Task: estimate the DFT-r2SCAN result for La<sub>3</sub>CrWO<sub>6</sub>S<sub>3</sub> (P6<sub>3</sub>/m) (remark: without LO-TO splitting).
Answer: highest zone-center phonon 770 cm-1

Q: What does DFT-r2SCAN give for InGa2CrS6 (C2/c)?
A: The mean phonon frequency (In) is 117 cm-1, the mean phonon frequency (Ga) is 181 cm-1, the mean phonon frequency (Cr) is 220 cm-1 and the mean phonon frequency (S) is 256 cm-1.